Calculated properties

crystal & symmetry & case & method & remark & D(E$_F$) [states/eV per atom] \\
\hline
Sc2Zn2CP2 & P-6m2 & - & DFT-PBE & - & 0.199 \\
tetragonal Ru$_3$Rh$_2$Al$_5$ & P4/mmm & +2% biaxial strain in the (100) plane, other dimensions held & DFT-PBEsol & doubtful: the k-mesh, or the interpolation on it, may be too coarse & 0.593 \\